Computed values

isolated neutral Ru–Sn atom pair, lowest electronic state found, positive when Sn carries the partial positive charge
functional: scalar-relativistic r2SCAN
electric dipole moment at an internuclear distance of 0.35 Å: -0.93 D
electric dipole moment at an internuclear distance of 0.4 Å: -2.52 D
electric dipole moment at an internuclear distance of 0.45 Å: -2.68 D
electric dipole moment at an internuclear distance of 0.5 Å: -3.48 D
electric dipole moment at an internuclear distance of 0.6 Å: -1.12 D
electric dipole moment at an internuclear distance of 0.7 Å: 1.45 D

hexagonal TaSi2 (space group P6_222, hexagonal), V_Ta–V_Si complex
functional: RPBE + transition-state theory with r2SCAN vibrations
remark: the same calculation in r2SCAN missed its lab check on diffusion in compounds; a lower path may exist
log10 of the basal-plane defect diffusion coefficient in cm²/s at 300 °C: -26.5

S substituting for Mo at the coincidence interface of tetragonal MoSi2(110) with Si-terminated 3C-SiC(111), most open Mo site, solute density 1/0.71 nm⁻², coincidence cell 4:9, twist 0.1°, ε(SiC) = -2%, -2.3%
functional: r2SCAN
remark: not checked against measurements; an idealized interface, with no sites tried inside the SiC; the solute relaxes over 1 Å off that site
segregation energy relative to a substitutional site in bulk MoSi2 (negative = favorable segregation): -4.19 eV

substrate-free ZrO2 film 6 cation layers thick, cut parallel to the (110) plane of the tetragonal P42/nmc crystal, Miller indices referred to a 3.6 × 3.6 × 5.2 Å cell, NH substituted for O, 1 per 26 Å² surface cell on each side
functional: LDA on r2SCAN+rVV10 geometries
remark: not checked against measurements
bulk energy difference ΔE, parent phase minus monoclinic (P21/c) phase: 54.7 meV per cation